{"compound": "platinum tin oxide PtSnO2", "space_group": "R-3m", "method": "PBEsol", "enthalpy of formation [eV/atom]": -0.70}
{"compound": "B2 TaMo", "method": "PBEsol", "enthalpy of formation [eV/atom]": -0.19}
{"compound": "AlB2-type ZrB2", "method": "r2SCAN", "enthalpy of formation [eV/atom]": -1.07, "measured": "formation enthalpy = -78 kcal/mol (hexagonal)"}
{"compound": "ordered CdS0.5Se0.5", "space_group": "P-6m2", "method": "MACE-MPA-0 (machine-learned potential)", "enthalpy of formation [eV/atom]": -0.45}